Crystal & Space group & Functional & Density of states at the Fermi level [per eV per atom] \\
\hline
EuAu & Pnma & r2SCAN meta-GGA & 0.70 \\
Mg$_2$In$_4$Bi$_3$ & No. 2 & r²SCAN+rVV10 & 0.39 \\
Na$_3$CeSn$_2$Se$_6$ & No. 12 & r²SCAN+rVV10 & 0.45 \\
Ti$_2$Ge & No. 139 & r2SCAN meta-GGA & 0.68 \\
Rh3Ir2Cu & P4/mmm & r2SCAN meta-GGA & 1.03 \\
Mg$_6$Pd$_5$As & No. 71 & r2SCAN meta-GGA & 0.31 \\
A15 V$_3$Al & - & r2SCAN meta-GGA & 0.90 \\
Sc$_4$Co$_3$Au & No. 123 & r2SCAN meta-GGA & 0.38 \\
ZnIn$_2$Sn & No. 123 & r2SCAN meta-GGA & 0.45 \\
CaScAgAu & F-43m & r2SCAN meta-GGA & 0.71 \\
TcOCl$_2$ & No. 71 & r²SCAN+rVV10 & 0.41 \\
Zr$_2$Ni$_5$Rh & No. 55 & r2SCAN meta-GGA & 0.50 \\